First-principles data

According to r²SCAN, ordered Sr0.75Ca0.25 in C2/m, #12 has a NN Sr–Sr separation of 4.15 Å and a minimum strontium–calcium bond distance d_min of 4.19 Å. At the r²SCAN level, GdCu2InO4 in P-3m1 shows an average volume of gadolinium atoms by Bader partitioning of 14.3 Å³, an average volume of copper atoms by Bader partitioning of 18.7 Å³, an average volume of indium atoms by Bader partitioning of 12.8 Å³ and an average volume of oxygen atoms by Bader partitioning of 13.7 Å³. According to r²SCAN, MgZr4Pd in P4/mmm has an imaginary part of the interband dielectric function at 0.5 eV of 59, an imaginary part of the interband dielectric function at 0.75 eV of 42, an imaginary part of the interband dielectric function at 1 eV of 39, an imaginary part of the interband dielectric function at 1.25 eV of 34, an imaginary part of the interband dielectric function at 1.5 eV of 34 and an imaginary part of the interband dielectric function at 2 eV of 25. According to r²SCAN+rVV10, the rubidium thallium bromide RbTl5Br6 in C2/m, #12 has an elastic stiffness constant C46 of 9.5 GPa. According to r²SCAN, Ba8PtIn2 intermetallic in C2/m, #12 has a free-carrier plasma frequency of 1.45 eV, a √⟨v_F²⟩ of 2.31 ×10⁵ m/s, a bulk resistivity × electron mean free path of 60.2 ×10⁻¹⁶ Ω m², a lowest Drude plasma frequency of 1.05 eV, a largest principal plasma frequency of 1.74 eV and an electrical resistivity times electron mean free path (ρ·λ) for transport along the best axis of 43.2 ×10⁻¹⁶ Ω m². At the r²SCAN+SOC level, the strontium lutetium oxide Sr3Lu4O9 in R3, #146 shows a SOC-induced valence-band spin splitting of 0.00 meV and a conduction band spin-splitting energy of 0.00 meV. At the r²SCAN+rVV10 shifted to the HSE06 gap level, Rb2CeBr4Cl2 in C2/m, #12 shows a n(0) of 1.87, an electronic dielectric constant of 3.49, a n(589 nm) of 1.97, a long-wavelength refractive-index anisotropy of 0.078, a 589 nm birefringence of 0.122 and a direct absorption onset at α = 1 μm⁻¹ of 2.83 eV. At the r²SCAN level, Na2Ti2As2O in I4/mmm, #139 shows an effective mass of electrons of 0.93 m0. According to r²SCAN+U, Zn4CoO5 in P3m1 has an effective mass of electrons of 0.25 m0. According to r²SCAN shifted to the HSE06 gap, Al2B12H12 in Fm-3 has a n(0) of 1.98, an electronic dielectric constant of 3.92, a n(589 nm) of 2.06, a νd of 18, a direct absorption onset at α = 1 μm⁻¹ of 4.36 eV and a calculated excess of the optical onset over the energy gap of 0.23 eV. According to r²SCAN, the lanthanum magnesium platinum boride La2MgPt6B in R-3m, #166 has a volume-normalized absorption cross section of a small nanosphere in water (400–700 nm) of 14 μm²/μm³ and a volume-normalized absorption cross section of a small nanosphere in water (700–1350 nm) of 4.5 μm²/μm³. According to r²SCAN+rVV10, the sodium yttrium chloride NaYCl4 in P2/c, #13 has an electron effective mass at 4° from the c axis of 1.3 m0, an electron mass parallel to the b-axis of 2.4 m0 and a mn* at 4° to the bc-plane normal of 3.7 m0.